Simulation summary

## Hf4MoPd (P4/mmm), (110) surface, thickness t = 7.0 Å
HSE results
calculated band-gap energy: 0.00 eV

## V2RhGa (I4/mmm)
r²SCAN results
calculated band-gap energy: 0.00 eV

## KNaSn2Cl6 (R3), neutral chlorine vacancy (site 1 of 2), 30-site supercell
r2SCAN+D3(BJ)-ATM results
net spin magnetisation per cell: 1 Bohr magnetons
largest atomic spin magnetic moment: 0.272 Bohr magnetons

## Ti5Ni7 (P-3m1), (10-10) surface, thickness t = 8.2 Å
r²SCAN results
surface energy per unit area: 2.30 J m-2

## RhSn2, (101)-oriented film, around 11 angstroms thick, outermost tin swapped out for germanium
r²SCAN results
E_vac − EF: 4.54 eV

## Pt2PdGe4 (R-3m), (11-20) surface, thickness t = 7.9 Å
r2SCAN+SOC results
E_vac − EF: 4.77 eV

## Rh2AuIn (P4/mmm), neutral rhodium vacancy, 32-site supercell
GGA-PBEsol results
density of states within about 0.4 eV of the Fermi energy: 0.806 states/eV per atom

## Ba3Zn2Ge4, (110)-oriented film, about 8 Å thick, orientation given in the ordered crystal's axes, with magnesium in place of the outermost zinc
HSE results
calculated band-gap energy: 0.00 eV

## MnFe6Pt3Ni4 (P4mm), cobalt substituting for iron (site 4 of 6), 8.33% Co substitution
GGA-PBEsol results
density of states within about 0.4 eV of the Fermi energy: 0.885 states/eV per atom
degree of spin polarisation around EF: -34.94 %
net spin magnetisation per cell: 45.87 Bohr magnetons
largest atomic spin magnetic moment: 3.244 Bohr magnetons

## 2H-VS2
r2SCAN+rVV10 results
calculated band-gap energy: 0.00 eV

## LiTlCl4 (C2/m), sheet, 3 layers
r2SCAN+D3(BJ) results
conduction band minimum below the vacuum level: 5.79 eV

## Mg14YSn (Amm2), neutral magnesium vacancy (site 4 of 7), pure-element reservoirs, 32-atom supercell
optB88-vdW results
remark: doubtful: it includes the strain energy of another functional's geometry
defect formation enthalpy ΔHf: 0.86 eV

## TiHf2TaSe8 (P2/m)
DFT-LDA results
density of states within about 0.4 eV of the Fermi energy: 0.379 states/eV per atom

## ScBiSb2Se6 (Cm), free-standing 2D crystal, 2-layer
r2SCAN+D3(BJ) results
electron band mass: 0.23 m_0

## Ta4AuC3 (P6_3/mmc), boron substituting for carbon (site 2 of 2), 5.56% B substitution
GGA-PBEsol results
density of states within about 0.4 eV of the Fermi energy: 0.374 states/eV per atom

## Ba2CuO3 (Immm)
GGA-PBEsol results
density of states within about 0.4 eV of the Fermi energy: 0.126 states/eV per atom

## Zr4PdAg (P4/mmm), (110) surface, thickness t = 9.3 Å
HSE results
density of states within about 0.2 eV of the Fermi energy: 0.714 states/eV per atom

## Sr2Rh2GeSi (P4mm), europium substituting for strontium (next to 4 Rh and 4 Si), site fraction 1/8
HSE results
substitution energy E_sub: -0.10 eV

## NbReS2Te2 (Imm2)
GGA-PBEsol results
elastic Debye temperature θD: 200.7 K

## Mg4La2AuAg (Amm2), (110) surface, 8.0 Å film
PET-OMAD-S (machine-learned potential) results
surface energy per unit area: 0.95 J m-2

## Hf2WAl3 (R-3m), silicon substituting for aluminum, site fraction 1/12
HSE results
density of states within about 0.4 eV of the Fermi energy: 0.422 states/eV per atom

## Nb4Mo (I4/m)
GGA-PBEsol results
density of states within about 0.2 eV of the Fermi energy: 1.118 states/eV per atom

## BaPt2InSn (P-1)
rMS-RPBEl results
density of states within about 0.4 eV of the Fermi energy: 0.539 states/eV per atom

## Cd7Se6Te (R3m), copper substituting for cadmium (site 5 of 7), site fraction 1/21
r²SCAN results
calculated largest eigenvalue gap in the neighborhood of the Fermi level: 0.570 eV
calculated HOMO-LUMO gap: 0.000 eV